DFT results

| crystal | case | theory | remark | internuclear distance of the ruthenium-oxygen bond [Å] | d_min(Ru–Ru) [Å] | maximum Ru–Ru bond length [Å] | surface–adsorbate Ru–B bond length [Å] |
|---|---|---|---|---|---|---|---|
| Ru(0001) with one hcp-bound O atom per four top-layer Ru atoms (2×2 periodicity) | surface Ru atom (bonded to O and 9 Ru, and to B of the adsorbate; 1.1 Å below the adsorbate-free surface's top heavy atom) beside intact adsorbed BCl3, θ = 0.99 nm⁻² | r2SCAN+rVV10 | at best metastable, as a reacted form is lower | 2.05 | 2.60 | 2.85 | 2.17 |